Computed values

Formula & Space group & Functional & Remark & E_f [eV atom⁻¹] & measured \\
\hline
AlLaO3 & Imma & r²SCAN+rVV10 & - & -3.70 & La2Al2O6 (R-3c): formation enthalpy = -3588 kJ/mol (298 K) \\
LuMgNO & Pmma & DFT-LDA & doubtful: it includes the strain energy of another functional's geometry & -2.39 & - \\
Li2TiF6 & P-31m & r²SCAN+D3(BJ)-ATM & - & -3.52 & - \\
ordered Ba0.8Sr0.2O & I4/m & MACE-MPA-0 (machine-learned potential) & - & -2.63 & - \\
CdMg2O3 & Pmmm & HSE06 hybrid DFT & doubtful: it includes the strain energy of another functional's geometry & -2.14 & - \\
TaWRu6 & P4/mmm & GGA-PBEsol & - & -0.10 & - \\
MoZrSi & P-62m & r²SCAN+D3(BJ)-ATM+SOC & - & -0.69 & - \\
IrRhCuGa & F-43m & MS2 & doubtful: it includes the strain energy of another functional's geometry & -0.27 & - \\
SnIn2CdAs4 & I-42m & HSE06 hybrid DFT & - & -0.29 & - \\
Sn2Ba & P63/mmc & GGA-PBEsol & - & -0.61 & - \\
A15 PdV3 & Pm-3n & HSE06 hybrid DFT & - & -0.17 & - \\
AlCuMg2 & Amm2 & r²SCAN+SOC & - & -0.04 & - \\
Cu4AgTi & F-43m & PET-MAD-S 1.6 (machine-learned potential) & - & -0.06 & - \\
ordered Ga0.8Al0.2As0.2Sb0.8 & R3m & GGA-PBEsol & - & -0.14 & - \\
ZnW2Se4 & Fd-3m & TPSS & doubtful: it includes the strain energy of another functional's geometry & 0.04 & - \\
ZnAg2SiSe4 & I-4 & PET-OMAD-S (machine-learned potential) & - & -0.35 & - \\